Calculated properties

ScInS2 (space group R-3m)
functional: PET-OMAD-S (machine-learned potential)
lowest zone-centre optic mode frequency (negative when imaginary): 51.42 cm-1

AuScO$_{2}$ (space group #194), (0001)-plane biaxial strain: +1%
functional: DFT-PBEsol
lowest zone-centre optic mode frequency (negative when imaginary): 44.55 cm-1
mean κ$_{lat}$ (T = 300 K): 11.93 W/(m K)
lattice thermal conductivity κ$_{⊥}$ (normal to c) at 300 K: 9.842 W/(m K)
c-axis κ$_{lat}$ at 300 K: 16.10 W/(m K)
isotopically pure lattice thermal conductivity κ$_{pure}$ at 300 K, averaged over x, y and z: 11.93 W/(m K)

NbSc$_{2}$LiO$_{6}$ (space group #146), (0001)-plane biaxial strain: +4.5%
functional: DFT-r2SCAN
lowest zone-centre optic mode frequency (negative when imaginary): 147.3 cm-1

CdSe (space group #225), (110)-plane biaxial strain: +2.4%
functional: DFT-r2SCAN
lowest zone-centre optic mode frequency (negative when imaginary): 47.08 cm-1